{"formula": "(0001) face of beta-Si3N4 carrying 6.0 NH2 and 6.0 NH groups per square nanometer", "case": "etch step (*N)2(*NH)Ti(NH2) + HCl(g) → (*N)2(*NH)TiCl + NH3(g) (HCl replacing NH2; Ti in place of the reacting Si atom), cell area 1.50 nm²", "xc": "r²SCAN+rVV10", "remark": "the saddle covers only a later part of the step; charges from the smooth valence density", "QTAIM charge of the reacting Ti atom in the transition state [e]": 2.08, "QTAIM charge of the reacting N atom in the transition state [e]": -1.32, "QTAIM charge of the reacting Cl atom in the transition state [e]": -0.75, "QTAIM charge of the reacting H atom in the transition state [e]": 0.43}
{"formula": "amorphous TiO2 film surface with an areal OH density of 4.1/nm²", "case": "reaction C6H11O* + H2O → C6H12O + OH* at a full inhibitor layer of 3-hexyne (bound by hexyne + H* → C6H11*; 2.7 per nm²), surface cell area 1.46 nm²", "xc": "r²SCAN+rVV10", "remark": "one patch of a glass that a learned potential made", "q_Bader of the reacting Ti atom at the transition state [e]": 2.32, "q_Bader of the reacting H atom at the transition state [e]": 0.63}
{"formula": "bare TiN(100)", "case": "reaction HfI4 → HfI3* + I*, 1.16 nm² cell", "xc": "r²SCAN+rVV10", "q_Bader of the reacting Ti atom at the transition state [e]": 1.72, "q_Bader of the reacting Hf atom at the transition state [e]": 1.77, "q_Bader of the reacting I atom at the transition state [e]": -0.64}
{"formula": "bare C54-TiSi2(001) slab", "case": "reaction MoCl5 → MoCl4* + Cl* at a full inhibitor layer of acetic acid (bound by AcOH → C2H3O2* + H*; 3.2 per nm²), surface cell area 1.57 nm²", "xc": "r²SCAN+rVV10", "remark": "an unconfirmed saddle; the slab has a lower form", "q_Bader of the reacting Ti atom at the transition state [e]": 1.46, "q_Bader of the reacting Si atom at the transition state [e]": -0.12, "q_Bader of the reacting Mo atom at the transition state [e]": 1.46, "q_Bader of the reacting Cl atom at the transition state [e]": -0.61}